Task: estimate the G₀W₀@r²SCAN result for CSi (Pbca).
Answer: complexity factor of the holes by G0W0 1.2, hole mass by G0W0, in the lightest direction 0.46 mₑ, hole mass by G0W0, in the heaviest direction 1.43 mₑ, assured complexity factor of the holes by G0W0 1.2 and assured density-of-states mass of the holes by G0W0 0.89 mₑ

Task: estimate the G₀W₀@r²SCAN result for O12Ra4SnTi2Zr (P6_3mc).
Answer: complexity factor of the holes by G0W0 1.0, assured complexity factor of the holes by G0W0 1.0 and assured density-of-states mass of the holes by G0W0 3.87 mₑ

Q: What does G₀W₀@r²SCAN give for Cd2Ge2AsP3 (P2221)?
A: The complexity factor of the holes by G0W0 is 1.0, the hole mass by G0W0, in the lightest direction is 0.18 mₑ, the hole mass by G0W0, in the heaviest direction is 0.44 mₑ, the assured complexity factor of the holes by G0W0 is 1.0 and the assured density-of-states mass of the holes by G0W0 is 0.30 mₑ.

Task: estimate the G₀W₀@r²SCAN result for Ag2GeHgS2Te2 (C2).
Answer: complexity factor of the holes by G0W0 0.9, hole mass by G0W0, in the lightest direction 0.37 mₑ, hole mass by G0W0, in the heaviest direction 1.47 mₑ, assured complexity factor of the holes by G0W0 0.9 and assured density-of-states mass of the holes by G0W0 0.49 mₑ